{"compound": "Sr3HfMn2O9", "space_group": "P4/mmm, No. 123", "method": "CHGNet 0.3.0 (machine-learned potential)", "remark": "not the ground state", "mean atomic volume [Å^3/atom]": 12.7}
{"compound": "LiFe6In3Sb3", "space_group": "P-6m2", "method": "PBEsol", "electronic DOS in a window of about ±0.4 eV centered on the Fermi energy [states/eV per atom]": 0.827, "spin polarisation in the vicinity of the Fermi level [%]": -36.48, "largest single-site spin moment (m_max) [μB]": 1.983}
{"compound": "Pt2TlS3", "space_group": "P-3m1, No. 164", "system": "-1.5% (0001) biaxial strain", "method": "PBE", "mean atomic volume [Å^3/atom]": 23.2}
{"compound": "ordered Cd0.5Zn0.5S", "space_group": "R3m, No. 160", "system": "-3% (0001) biaxial strain", "method": "PBE", "unit-cell parameter a [Å]": 3.884, "lattice constant c [Å]": 20.24, "mass density [g cm⁻³]": 4.557, "average nearest-neighbor distance ⟨d_NN⟩ [Å]": 2.385, "distance from sulfur to the closest atom in its first coordination shell [Å]": 2.335, "longest S–neighbour distance in the first coordination sphere [Å]": 2.533}
{"compound": "NbSi5C6", "space_group": "P3m1, No. 156", "method": "PBEsol", "mean atomic volume [Å^3/atom]": 10.9}
{"compound": "CdSn2ZnO4", "space_group": "P4mm", "method": "LDA", "remark": "doubtful: it includes the strain energy of another functional's geometry", "formation energy per atom [eV atom⁻¹]": -1.34}
{"compound": "ZrWMo", "space_group": "Imma, No. 74", "system": "+1% (001) biaxial strain", "method": "PBEsol", "electronic DOS in a window of about ±0.2 eV centered on the Fermi energy [states/eV per atom]": 0.506, "strain energy E_s [meV/atom]": 3.001, "mean in-plane normal stress in the tension-positive convention [GPa]": 2.771}
{"compound": "lead monosulfide (PbS)", "system": "sheet", "method": "PBE0@PBE", "ionisation energy [eV]": 5.04}
{"compound": "plumbous oxide (PbO)", "system": "sheet, at the lattice parameters of SnO", "method": "PBE", "ionisation energy [eV]": 4.83}
{"compound": "Ba2HfPbO6", "space_group": "P4/mmm, No. 123", "method": "LDA", "remark": "doubtful: it includes the strain energy of another functional's geometry", "formation energy per atom [eV atom⁻¹]": -2.89}
{"compound": "TaAs", "space_group": "I41md", "system": "+1.6% biaxial strain in the (001) plane", "method": "PET-OMat-S (machine-learned potential)", "mean atomic volume [Å^3/atom]": 17.9}
{"compound": "ordered Mg0.5Cd0.5S0.5Se0.5", "space_group": "P3m1, No. 156", "system": "+1.2% (10-10) biaxial strain", "method": "PBE", "remark": "doubtful", "static ε_r": 8.8}
{"compound": "CuAu-ordered GaAlN2", "space_group": "P-4m2", "system": "+2% biaxial strain in the (001) plane, other dimensions held", "method": "PBE", "average nearest-neighbor distance ⟨d_NN⟩ [Å]": 1.948, "distance from nitrogen to the closest atom in its first coordination shell [Å]": 1.933, "longest N–neighbour distance in the first coordination sphere [Å]": 1.995}
{"compound": "CdI2-type iron dichloride", "system": "initial structure: C2/m", "method": "rev-vdW-DF2", "electronic DOS in a window of about ±0.2 eV centered on the Fermi energy [states/eV per atom]": 0.808, "average Fermi velocity [10⁵ m/s]": 1.469, "spin polarisation in the vicinity of the Fermi level [%]": -100, "largest single-site spin moment (m_max) [μB]": 3.498, "energy relative to the R-3m phase [meV/atom]": -0.46, "measured": "FeCl2 (hexagonal, R-3m): ordered moment = 4.4 μB (for Fe, neutron diffraction)"}
{"compound": "HfVO4", "space_group": "Cmmm", "method": "PET-OMat-S (machine-learned potential)", "mean atomic volume [Å^3/atom]": 11.5}
{"compound": "Ba3ZrPb2O9", "space_group": "P-3m1", "method": "r²SCAN", "bulk modulus B_0 [GPa]": 137}
{"compound": "Ga5Al3As8", "space_group": "P3m1", "system": "P3m1 order with 25% unlike pairs", "method": "PET-MAD-S 1.6 (machine-learned potential)", "mean atomic volume [Å^3/atom]": 22.9}
{"compound": "BaAl4Si3", "space_group": "P4/mmm, No. 123", "method": "SevenNet-l3i5 (machine-learned potential)", "bulk modulus B_0 [GPa]": 36}
{"compound": "Co4NiSi10", "space_group": "Immm, No. 71", "system": "+1.6% (001) biaxial strain", "method": "r²SCAN", "unit-cell parameter a [Å]": 3.822, "cell parameter along the b axis [Å]": 5.401, "lattice constant c [Å]": 18.56, "mass density [g cm⁻³]": 4.987, "average nearest-neighbor distance ⟨d_NN⟩ [Å]": 2.297, "distance from cobalt to the closest atom in its first coordination shell [Å]": 2.286}
{"compound": "BiMn2ScO6", "space_group": "R3, No. 146", "method": "LDA+U", "mean atomic volume [Å^3/atom]": 11.3}
{"compound": "ordered CdS0.25Se0.25Te0.5", "space_group": "P3m1, No. 156", "system": "+0.75% (0001) biaxial strain", "method": "r²SCAN", "relative change in the (0001) interplanar spacing [%]": -0.656}
{"compound": "PbSrSn2O6", "space_group": "Fm-3m", "method": "PBE", "bulk modulus B_0 [GPa]": 147}
{"compound": "CuNiAuZn", "space_group": "F-43m, No. 216", "method": "PET-OMat-S (machine-learned potential)", "stiffness matrix element C11 [GPa]": 127.6, "stiffness matrix element C12 [GPa]": 147.2, "stiffness matrix element C44 [GPa]": 66.58}
{"compound": "ordered GaTe0.25Se0.25S0.5", "space_group": "Fmm2, No. 42", "method": "LDA", "remark": "doubtful: it includes the strain energy of another functional's geometry", "formation energy per atom [eV atom⁻¹]": -0.39}
{"compound": "rock-salt zirconium monoarsenide", "method": "PBE", "electronic DOS in a window of about ±0.2 eV centered on the Fermi energy [states/eV per atom]": 0.517, "average Fermi velocity [10⁵ m/s]": 7.155}
{"compound": "ordered BaZr0.5Ti0.5O3", "space_group": "P4/mmm, No. 123", "system": "uniaxial [001] strain of +1%", "method": "r²SCAN", "remark": "doubtful", "reciprocal of the direction-averaged inverse hole effective mass [mₑ]": 1.322}
{"compound": "Sr2ZrNbO6", "space_group": "P4/mmm", "system": "at 9 GPa", "method": "optB88-vdW", "electronic DOS in a window of about ±0.2 eV centered on the Fermi energy [states/eV per atom]": 0.193}
{"compound": "ordered Ge0.5Sn0.5O2", "space_group": "Cmmm, No. 65", "system": "at the lattice parameters of HfSnO4", "method": "LDA", "average nearest-neighbor distance ⟨d_NN⟩ [Å]": 2.018, "⟨d_NN⟩ (Ge site, 6-fold coordination) [Å]": 2.000}
{"compound": "ordered Ge0.5Si0.5O2", "space_group": "C2221, No. 20", "method": "rigid-ion Morse (force field)", "mean atomic volume [Å^3/atom]": 18.5}
{"compound": "Sb2SeTe2", "system": "sheet", "method": "MS2", "electron affinity [eV]": 4.28}
{"compound": "InGaSe2", "space_group": "P-6m2", "method": "PBE+D3(BJ)", "Hill-averaged shear modulus G_H [GPa]": 14.85, "Young's modulus (Voigt–Reuss–Hill average) [GPa]": 38.00, "stiffness matrix element C11 [GPa]": 70.07, "stiffness matrix element C12 [GPa]": 27.20, "stiffness matrix element C13 [GPa]": 11.94}
{"compound": "ordered Ta0.5Nb0.5P", "space_group": "Imm2, No. 44", "system": "+1% strain along the [010] axis, no transverse cell relaxation", "method": "MACE-MPA-0 (machine-learned potential)", "lowest zone-center optical phonon frequency (negative if imaginary) [cm-1]": 116.1}